DFT results

Sn3BiSbSe6 in P312, No. 149 by PET-OMAD-S (machine-learned potential) (remark: doubtful: the cell and its end members may not have kept one structure) -> mixing energy relative to Sn3Sb2Se6 and Sn3Bi2Se6 in the P-31m structure 0.532 meV atom⁻¹